InP (F-43m), ordered alloy with As on 1 of 8 P sites, neutral In8P7As cell of symmetry F-43m, in shear on (111) along [11-2], other stresses relaxed | r2SCAN | separation of the indium–arsenic neighbours most extended by the load when sheared to 17.5% strain: 2.632 Å | separation of the indium–arsenic neighbours most extended by the load when sheared to 21% strain: 2.641 Å | separation of the indium–arsenic neighbours most extended by the load when sheared to 24.5% strain: 2.650 Å | separation of the indium–arsenic neighbours most extended by the load when sheared to 28% strain: 2.661 Å | separation of the indium–arsenic neighbours most extended by the load when sheared to 31.5% strain: 2.673 Å | separation of the indium–arsenic neighbours most extended by the load when sheared to 35% strain: 2.689 Å